Zr6Cu7Zn16 in Fm-3m, No. 225 | r2SCAN | imaginary part of the interband dielectric function at 3 eV 12 | imaginary part of the interband dielectric function at 5 eV 11
barium tetrafluorostannate (BaSnF4) in P4/nmm, No. 129 | r²SCAN+rVV10 | elastic modulus c11 109 GPa | elastic modulus c12 -0.3 GPa | elastic modulus c13 25.3 GPa | elastic modulus c33 35.6 GPa | elastic modulus c44 18.6 GPa | elastic modulus c66 15.2 GPa
sodium tetratitanate (Na2Ti4O9) in C2/m, No. 12 | r2SCAN | electron m* (∥ b) 0.93 m_0
Ge2BrF4 in C2, No. 5 | r²SCAN+rVV10 | electron m* at 27° relative to the a–b plane normal 0.61 m_0 | electron m* at 2° relative to [10−1] 0.89 m_0 | electron m* (∥ b) 0.98 m_0
Zr4CoSi in I422 | r2SCAN | main component Vzz of the EFG tensor at Zr 8.65 ×10²¹ V/m² | η of the EFG at Zr 0.61 | Zr quadrupolar coupling constant CQ (absolute value) 36.8 MHz | highest Zr NQR frequency 10.4 MHz | main component Vzz of the EFG tensor at Co -1.63 ×10²¹ V/m² | η of the EFG at Co 0.09
IrZnIn in Pmmm, No. 47 | r2SCAN | imaginary part of the interband dielectric function at 3 eV 4.8 | imaginary part of the interband dielectric function at 5 eV 10
Zr2N2Te in P63/mmc, No. 194 | r2SCAN (remark: metallic, and in good metals electrons carry most of the heat) | Pugh ratio (K/G) 2.13 | speed of sound (longitudinal) 5.84 km/s | S-wave velocity VS 3.14 km/s | mean sound speed 3.50 km/s | Debye temp. 408 K | minimum lattice thermal conductivity κ_min 1.0 W/m·K
Rb2MgZnF6 in P4/mmm | r2SCAN | V/N 13.6 Å³ per atom
MoRh5Zn4 in P4/mmm, No. 123 | r2SCAN | imaginary part of the interband dielectric function at 3 eV 15 | imaginary part of the interband dielectric function at 5 eV 6.2
Sr2Pt4AlGe3 in P-4m2 | r2SCAN | imaginary part of the interband dielectric function at 3 eV 6.8 | imaginary part of the interband dielectric function at 5 eV 5.6
BaLa2O2 in I4/mmm | r²SCAN+rVV10 | V/N 33.4 Å³ per atom
ordered Zr0.5Ti0.5Ga in Pmmm, No. 47 | r2SCAN | Ti quadrupolar coupling constant CQ (absolute value) 12.1 MHz | highest Ti NQR frequency 2.59 MHz | main component Vzz of the EFG tensor at Ga -8.45 ×10²¹ V/m² | η of the EFG at Ga 0.14 | Ga quadrupolar coupling constant CQ (absolute value) 34.9 MHz | highest Ga NQR frequency 17.5 MHz